Simulation summary

baddeleyite-type HfO<sub>2</sub>, carbon substituting for oxygen neighboring yttrium substituting for hafnium, charge 0, spin 1/2, on the O site with 3 Hf at a mean 2.08 Å, about C1 symmetry, nucleus: Hf with 7 O at 2.05 to 2.22 Å, 3.09 Å from the atom with the most spin
functional: PBEsol on HSE06 geometries
remark: the isotropic part lacks core polarization
Hf-177 isotropic HFCC: 15.4 MHz
¹⁷⁷Hf dipolar HFC A<sub>dip</sub> (A∥ = A<sub>iso</sub> + 2A_dip): 0.96 MHz